DFT results

PET-MAD, on structures that it relaxed and DFT didn't run on La2NiP (Cmcm), (010) surface (remark: on the La side of (010), C next to La, H to Ni) finished: CH4 dissociation final-state energy E_FS (adjacent fragments, ML potential energies and geometries) = -0.60 eV